First-principles data

| Compound | Symmetry | Functional | Energy of formation [eV per atom] |
|---|---|---|---|
| rhombohedral BiKSeTe | R3m, #160 | mBEEF | -0.74 |
| rhombohedral Al₂In₅As₄Sb₃ | R3m, #160 | r²SCAN | -0.32 |